formula	symmetry	method	calculated band gap [eV]
ordered Cd0.5Zn0.5As2	F222	DD-RSH-CAM with spin-orbit coupling	1.12
K2SnH2S3	Cm	r²SCAN+rVV10	2.04
NaBaAs	F-43m	r²SCAN+rVV10	1.33
goethite (FeO(OH))	Pnma	r²SCAN+U	2.31